Task: estimate the LDA result for Hf<sub>0.5</sub>Zr<sub>0.5</sub>O<sub>2</sub>:Si (Pca2₁, Si on 6.25% of cation sites) ((111) layer strained biaxially by 0%, random alloy modelled by a single Hf<sub>15</sub>Zr<sub>15</sub>Si<sub>2</sub>O<sub>64</sub> SQS, no domain walls, long axis as 1 and polarization direction as 3, fluorite taken as the nonpolar reference) (remark: not checked against measurements).
Answer: piezoelectric coefficient e<sub>33</sub> -1.62 C m⁻², piezoelectric coefficient e<sub>31</sub> -1.38 C m⁻², piezoelectric coefficient e<sub>32</sub> -1.45 C m⁻², piezoelectric coefficient e<sub>15</sub> -0.15 C m⁻² and piezoelectric coefficient e<sub>24</sub> 1.15 C m⁻²

Task: estimate the r²SCAN on r²SCAN+rVV10 geometries result for a surface O atom (bonded to 2 Al, and to Hf of the adsorbate; 1.3 Å below the adsorbate-free surface's top heavy atom) beside the adsorbed product of the step O-H* + HfCl4 → O-HfCl3* + HCl on amorphous Al<sub>2</sub>O<sub>3</sub> with 7.2 OH groups/nm² (adsorbate coverage of 0.90 per nm²) (remark: one small patch, and a learned potential made the glass; the surface is metastable, as it has a lower form; the product may have lower forms).
Answer: Bader charge on O in the ground state -1.49 e and Bader charge on core-ionised O, counting the hole's positive charge -0.87 e

Q: What does DD-PBE0 on HSE06 geometries give for the (Ge<sub>Si</sub>–Si<sub>i</sub>) defect complex in diamond cubic silicon (charge -1, spin 1/2, about Cs symmetry, nucleus: Si with 4 Si at 2.35 to 2.47 Å and 1 Ge at 2.53 Å, 2.53 Å from the atom with the most spin, mean of 2 alike) (remark: probably depends on the cell's size; sensitive to the k-mesh)?
A: The Voronoi spin population of the atom is 0.020 electrons.

Q: What does r2SCAN give for Os_W at the unstable stacking fault along the 1/2[11-1] slip path on (112) in cubic tungsten in Im-3m?
A: The QTAIM charge of Os in the site adjacent to the fault plane is -1.12 e, the nearest-neighbor distance of Os on the site nearest the fault plane is 2.648 Å, the Bader charge on Os in the bulk-like region far from the fault is -1.16 e, the shortest interatomic distance to Os at a site far from the fault is 2.75 Å and the V<sub>rel</sub> (far from the fault) is -1.6 Å³.

Task: estimate the B2GP-PLYP-D3(BJ)//ωB97X-D3(BJ) result for gaseous V(OiPr)2⁻ (triplet, anion of: diisopropoxovanadium) (remark: the singlet is spin-contaminated, so the true gap is probably about twice this; spin-contaminated).
Answer: E<sub>el</sub>(S = 0) − E<sub>el</sub>(S = 1) 0.17 eV

Task: estimate the r2SCAN result for Al<sub>i</sub> in cubic aluminum in Fm-3m (two Al atoms sharing one Al site, pair axis roughly ∥ ⟨100⟩).
Answer: Ω<sub>rel</sub> (supercell size: 108 sites) 34.3 Å³ and vibrational part of the entropy of formation, ΔS<sub>vib</sub>^f 10.4 k_B

Task: estimate the r²SCAN + T-matrix and Boltzmann transport result for Cd on C's site in 3C-SiC in F-43m (charge +4, no free-carrier scattering, 1e20 defects/cm³) (remark: this method missed its lab check on dopants that give free carriers).
Answer: LTC at 300 K with the defect modelled solely by its mass difference ΔM 199 W/(m K)

Q: What does PBE0-D3(BJ)/SMD//B3LYP-D4 give for Si-Si cleavage by HF<sub>2</sub>⁻(aq) in silicon modeled as the SiH<sub>3</sub>-SiH<sub>3</sub> cluster (plus 3 explicit H2O, etchant conc. 1 M, proceeding associatively on a path other than the lowest found) (remark: this method missed its lab check)?
A: The Δ‡G at 25 °C (greatest increase from the reactants or any preceding local minimum) is 102.6 kJ/mol.

Task: estimate the transition-state theory on rev-vdW-DF2//r²SCAN+rVV10 result for the reaction HfCl4 → HfCl3* + Cl* on Ir(111) (clean surface) (10 Pa gas pressure, 1.02 nm² cell) (remark: this method missed its lab check on sticking probabilities).
Answer: Arrhenius activation energy for reaction from the adsorbed state (250 °C) 0.43 eV, base-10 logarithm of the unimolecular rate constant from the adsorbed state in s⁻¹ at 250 °C 9.2, log10(k<sub>rev</sub>/s⁻¹) at 250 °C 11.6 and log10 of the forward rate per site in s⁻¹ at 250 °C, ignoring the reverse reaction 4.1

Q: What does PBEsol give for the band of the antisymmetric Si-N stretch of NH bonded to two Si (one mode per cell) on β-Si<sub>3</sub>N<sub>4</sub>(0001) surface terminated with 6.0 OH and 6.0 NH per nm² (in-plane cell area of 1.5 nm²) (remark: not checked against measurements; less sure, as it couples to atoms that were held; rough, from few k-points)?
A: The absolute IR intensity A per cell (E ∥ surface, both directions summed) is 0.2 km/mol.

Task: estimate the RPBE + dilute-defect thermodynamics result for monoclinic AlCu in C2/m (Cu-rich by 0.2 at.%, β = 125°) (remark: the same calculation in r2SCAN missed its lab check on diffusion in compounds).
Answer: effective diffusion activation energy along [100] at 300 °C, Al vacancy mechanism, sum of formation and migration energies 1.46 eV, effective diffusion activation energy along [100] at 300 °C, Cu vacancy mechanism, sum of formation and migration energies 1.65 eV, effective activation energy for Al interstitial-mediated diffusion along the a axis at 300 °C (formation + migration) 2.00 eV and effective activation energy for Cu interstitial-mediated diffusion along the a axis at 300 °C (formation + migration) 1.62 eV

Q: What does transition-state theory on ωB97M-V//r²SCAN+rVV10 give for the reaction OH* + BuSH → SBu* + H2O (BuSH = butanethiol) on amorphous InGaZnO<sub>4</sub> with 6.9 OH/nm² (10 Pa gas pressure, 1.16 nm² cell) (remark: r2SCAN+rVV10 missed its lab check on sticking probabilities; one patch of a glass that a learned potential made; the slab has a lower form)?
A: The log10(net TOF / s⁻¹) at 150 °C, without competing reactions is 4.3, the log10(net TOF / s⁻¹) at 250 °C, without competing reactions is 3.6, the log10(net TOF / s⁻¹) at 350 °C, without competing reactions is 2.9 and the log10(net TOF / s⁻¹) at 450 °C, without competing reactions is 2.3.

Q: What does rev-vdW-DF2 give for the (110) face of molybdenum with one palladium atom incorporated substitutionally in its first atomic layer (remark: this method missed its lab check on pure metals)?
A: The E<sub>f</sub>(Pd_Mo) with respect to solid Pd and Mo is -0.44 eV and the ΔE<sub>seg</sub> (this site minus the equivalent site at 4.4 Å depth) is -1.29 eV.

Task: estimate the optB88-vdW//rev-vdW-DF2 result for C<sub>2</sub>H<sub>4</sub>* → CH<sub>2</sub>CH* + H* on Al/Ni-terminated NiAl(110) with 6.4 preadsorbed Al(CH<sub>3</sub>) per nm² (in-plane cell area 0.94 nm²) (remark: not checked against measurements; the layer rearranges into a higher form than its reference, and a lower one may exist).
Answer: reaction energy for separately adsorbed reactants and products 0.88 eV

Q: What does RPBE give for the Σ = 19 (532)[-111] symmetrical tilt GB in fcc Rh (remark: not checked against measurements)?
A: The separation work is 3.08 J m⁻².

Q: What does PBE0-D3(BJ)//ωB97X-D3(BJ) give for the gas-phase conversion of SiH(CH<sub>3</sub>)<sub>3</sub> to CH<sub>3</sub>SiH(CH<sub>3</sub>)SiH<sub>3</sub> via silylation by SiH<sub>4</sub> with release of CH<sub>4</sub> (remark: not checked against measurements)?
A: The enthalpy of reaction at 298 K is -6.1 kJ/mol.